DFT results

H-passivated Si(001)-(2×1), reaction GeCl4(g) + H* → GeCl3* + HCl(g) (exchange with a surface group; the two bonds swap partners) at a surface Si atom, in-plane supercell area 2.36 nm²
functional: ωB97M-V//r2SCAN+rVV10
remark: not checked against measurements
ΔE_ads before reaction (negative if bound): -0.42 eV
reaction energy from separated reactants to separated products: -0.33 eV
ΔE_rxn from the separated reactants to the adsorbed products, prior to desorption: -0.49 eV
desorption energy of the volatile product: 0.15 eV

OH-terminated a-SiO2, 4.1 OH/nm², etch step (*O)3Si(OH) + HF(g) → (*O)2SiF(OH) + *OH (HF breaking the Si-O back bond, with a neighbouring group of the surface as the proton's relay), one Si at the site coordinated before the step to O at 1.59, 1.61, 1.64 and 1.65 Å, 1.45 nm² simulation cell
functional: ωB97M-V//r2SCAN+rVV10 with a CCSD(T) cluster correction
remark: not checked against measurements; one patch of a glass that a learned potential made; one site of one small amorphous model; the surface is metastable, as it has a lower form
adsorption energy of the reactant in the initial state, negative when bound: -0.68 eV
energy of reaction, separated reactants to product: -1.25 eV